| compound | space group | case | functional | result |
|---|---|---|---|---|
| w-InN | - | (0001)-plane biaxial strain: +2% | MACE-MPA-0 (machine-learned potential) | E(ε) − E(0) 8.656 meV per atom; mean biaxial stress (tension positive) 4.167 GPa |
| Al12NiMg16 | R3m | - | PBE | lattice constant a 14.60 angstrom; c-axis lattice parameter 9.205 angstrom |